DFT results

| crystal | symmetry | case | functional | remark | result |
|---|---|---|---|---|---|
| InGa2P2Sb (010) | Imm2, #44 | 4.1 Å thick film | mTASK | - | calculated min. direct gap 1.229 eV |
| RhCu4 | I4/m | neutral O interstitial, 30-atom cell, Rh-rich | DFT (PBEsol) | - | formation energy E_f 0.6 eV |
| CsGeBrI2 | P1, #1 | neutral Ge-site vacancy (V_Ge), 30-atom cell, chemical potentials of the pure elements | DFT-LDA | doubtful: it includes the strain energy of another functional's geometry | formation energy E_f 1.2 eV |
| ordered Ba0.25Sr0.75Po | Pm-3m, #221 | - | hybrid DFT (HSE06) | - | Debye temperature from elastic constants 163.3 K |